First-principles data

A surface Ti atom (bonded to 5 N, and to Cl of the adsorbate; level with the adsorbate-free surface's top heavy atom; one of 4 alike) beside intact adsorbed ZrCl4 on bare TiN(100) (coverage 0.86 per nm²) was studied in r2SCAN ΔSCF on r2SCAN+rVV10 geometries (remark: its lab check passed, but had no case like this; its calibration, in a metal, may not carry over), where its core-level Ti 2p3/2 binding energy (from the Fermi level, calibrated to one measured line) equals 454.81 eV. A surface Ti atom (bonded to 8 Si, and to F of the adsorbate; 0.1 Å above the adsorbate-free surface's top heavy atom; one of 2 alike) beside reacted hexafluorobutadiene (split into C4F3 (on Si and Ti) and 3 × F (on Ti)) on bare (001) surface of C54-TiSi<sub>2</sub> (θ = 0.64 nm⁻²) was studied in RPBE ΔSCF on r2SCAN+rVV10 geometries (remark: its lab check passed, but had no case like this; the thin slab distorts; the surface is metastable, as it has a lower form; its calibration, in a metal, may not carry over; other products may be lower), where its core-level Ti 2p3/2 binding energy (from the Fermi level, calibrated to one measured line) equals 454.44 eV.